Computed values

| compound | space group | case | functional | remark | result |
|---|---|---|---|---|---|
| β-Si<sub>3</sub>N<sub>4</sub> | P6<sub>3</sub>/m | Va<sub>Si</sub> center, charge -3, spin 1/2, about Cs symmetry, nucleus: Si with 4 N at 1.65 to 1.78 Å, part of the defect, 1.65 Å from the atom with the most spin | r2SCAN on HSE06 geometries | the isotropic part lacks core polarization | ²⁹Si isotropic hf coupling (A<sub>xx</sub> + A<sub>yy</sub> + A<sub>zz</sub>)/3 32.5 MHz; axial component b of the ²⁹Si hyperfine tensor (A∥ = a + 2b) -1.97 MHz |
| the gas-phase reaction AgBr → Ag + Br | - | - | r2SCAN-D4//PBE0-D3(BJ) | - | ΔH<sub>diss</sub>(298 K) of the bond 276.6 kJ mol⁻¹ |
| gas-phase reaction [PbBr2]2 → 2 PbBr2 | - | - | a collision-limit estimate on ωB97M-V//PBE0-D3(BJ) | not checked against measurements | upper bound on log10(k∞/s⁻¹) at 200 °C 5.4; upper bound on log10(k∞/s⁻¹) at 300 °C 7.8; upper bound on log10(k∞/s⁻¹) at 400 °C 9.5 |
| V_O defect in a stack of m-HfO<sub>2</sub>(010) sandwiched between TiN(001) electrodes, with added O at an areal density of 3.7 nm⁻² | - | distance to the outermost electrode plane 9.6 Å, interface 2, in HfO<sub>2</sub> (monoclinic), coordination 4 Hf, sheet density 9.4×10¹³ cm⁻² | LAK | one site in one model; another charge is nearly as low | charge state of the defect when the electrode sets the Fermi level 0.00 e; electrons donated by the defect to the electrode (Bader) -0.01 |
| diamond cubic Si | Fd-3m | interstitial As, charge +1, no free-carrier scattering | PBEsol (partly with r2SCAN force constants) + T-matrix and Boltzmann transport | the same calculation in r2SCAN missed its lab check on dopants that give free carriers; from a small supercell, whose images affect the defect strongly | lattice heat conductivity for 1 × 10¹⁷ defects per cubic centimetre at room temperature 131 W/mK; κ<sub>L</sub> at room temperature with 1 × 10¹⁸ defects/cm³ 126 W/mK; κ<sub>ph</sub> (T = 300 K, n<sub>def</sub> = 1 × 10¹⁹ cm⁻³) 101 W/mK; k<sub>ph</sub> (300 K, defect conc. 1e20 cm⁻³) 53.8 W/mK |
| underdense amorphous InGaZnO<sub>4</sub> of density 5.53 g/cm³ | - | Ga atom (neighbours O at 1.86, 1.87, 1.90, 1.95 and 2.17 Å; nearest metal In at 3.04 Å; 2.59 Å from the defect) at interstitial H (charge +1; as a hydroxyl; nearest metals Ga at 2.4 Å, Ga at 2.6 Å, Zn at 2.6 Å, Zn at 2.9 Å and Ga at 3.0 Å) | HSE06 ΔSCF on r2SCAN geometries | not checked against measurements; a learned potential made the glass; without the cell's charged background, about 0.2 eV higher per unit of positive charge | ΔBE(Ga 2p) relative to the Ga mean in the defect-free film 0.24 eV |
| gas-phase reaction IrCl(cod) → Ir(cod) + Cl | - | cod: 1,5-cyclooctadiene | a collision-limit estimate on ωB97M(2)//PBE0-D3(BJ) | not checked against measurements | upper bound on log10(k∞/s⁻¹) at 200 °C -33.9; upper bound on log10(k∞/s⁻¹) at 300 °C -25.0; upper bound on log10(k∞/s⁻¹) at 400 °C -18.7 |
| interstitial N<sub>2</sub> in amorphous Ga-Zn-O (Ga:Zn = 1:2) | - | site next to a void, relaxing at q = 0 to an N<sub>2</sub> molecule with one N–Zn bond of 2.50 Å and no metal bond on the other N, Fermi level at the CBM, referenced to gas-phase N<sub>2</sub> | DD-PBE0 | a learned potential made the glass; not checked against measurements; without dispersion; one site in one model | formation energy at charge 0 0.40 eV |
| an extra Ga atom in phosphosilicate glass with one P to eight Si | - | charge 0, mean over cells' lowest sites | r2SCAN+rVV10 on r2SCAN geometries | not checked against measurements; the glass is a bond-switching model | solution energy with respect to elemental bulk Ga 2.06 eV; E<sub>sol</sub> (ref. free Ga atom) -0.97 eV |
| an isolated pair of neutral B and La atoms | - | lowest electronic state found, relative to the separate atoms | scalar-relativistic MP2 | not checked against measurements | E<sub>int</sub> at R = 0.15 Å 9265.2 eV; E<sub>int</sub> at R = 0.2 Å 5350.4 eV; E<sub>int</sub> at R = 0.25 Å 3309.2 eV; E<sub>int</sub> at R = 0.3 Å 2177.1 eV; E<sub>int</sub> at R = 0.35 Å 1513.2 eV; E<sub>int</sub> at R = 0.4 Å 1094.0 eV |
| non-polar orthorhombic (Pbcn) HfO2 with Y on 6.25% of the cation sites, Ce on 3.12% of the cation sites and compensating vacancies on 1.56% of the O sites | - | stress-free, one quasi-random Hf29Y2CeO63 cell | HSE06 on r2SCAN+rVV10 geometries | not checked against measurements | calculated VBM–CBM gap (counting any defect levels) 4.0 eV |
| N on O's site in amorphous Ga-Zn oxide (Ga:Zn = 2:1) | - | at an O site originally bonded to Ga at 1.87 Å, Ga at 1.90 Å, Ga at 1.94 Å | DD-PBE0 | a learned potential made the glass; not checked against measurements, and a related check on crystals missed; a single hole may be bound too weakly; one site in one model | effective correlation energy U 0.57 eV |
| bare (110) face of tungsten | - | reaction HfCp(NMe2)3 → C11H22HfN3* + H* (by C-H scission; HfCp(NMe2)3 = (cyclopentadienyl)tris(dimethylamido)hafnium) at a full inhibitor layer of trimethylamine (bound by NMe3 → C3H8N* + ½ H2; 3.4 per nm²), less one molecule per cell,, in-plane cell area 1.48 nm² | rev-vdW-DF2//r2SCAN+rVV10 | not checked against measurements | energy of the transition state with respect to the separated reactants 0.06 eV; ΔE‡ (from the adsorbed state) 0.98 eV; shift of the transition-state energy by the inhibitor, inhibited less uninhibited surface, each at its best site 2.73 eV; ΔE<sub>r</sub> for forming the adsorbed products from the non-interacting reactants -0.56 eV |
| F adatom on clean Cu(100) | - | 0.99/nm² coverage | RPBE | - | minimum F-Cu distance between adsorbate F and surface Cu 2.00 Å |
| (001)-oriented polar orthorhombic Hf<sub>0.5</sub>Zr<sub>0.5</sub>O<sub>2</sub> (space group Pca2_1) between short-circuited (110)-oriented molybdenum electrodes | - | 8 cation planes thick, ordered alloy, bcc Mo strained to fit the film, abrupt single-domain model, polarization counted from cubic fluorite, with 1/6 O added for each outermost cation at its top interface, at the top electrode | RPBE on r2SCAN+rVV10 geometries | the same calculation in r2SCAN+rVV10 missed its lab check; includes any change in the interface's bonding | ΔΦ<sub>B</sub> for electrons (P away from electrode − P toward electrode) -0.08 eV |
| Gd/Nb-codoped ZrO<sub>2</sub> in the antipolar Pbca phase, 12.5 cation% Gd and 12.5 cation% Nb | - | 0 GPa, Zr<sub>24</sub>Gd<sub>4</sub>Nb<sub>4</sub>O<sub>64</sub> quasirandom supercell, single configuration | r2SCAN+rVV10 | - | ECN(O) 3.3; mean bond length around O 2.142 Å |